Simulation summary

With r2SCAN+U, we obtain for trigonal Ti2MnBa3O9 (P-3m1) an electrons per atom (filled shells, O 2p) of 5.1 and a band centre from the valence band top (filled shells, O 2p) of -2.03 eV.
With r2SCAN+rVV10, we obtain for hexagonal PtLa2Se (P63/mmc) an electrons per atom (filled shells, La 5d) of 2.0, a band centre from the Fermi level (filled shells, La 5d) of -2.92 eV, an electrons per atom (filled shells, La 4f) of 0.2, a band centre from the Fermi level (filled shells, La 4f) of -2.75 eV, an electrons per atom (filled shells, Pt 5d) of 8.9 and a band centre from the Fermi level (filled shells, Pt 5d) of -3.83 eV.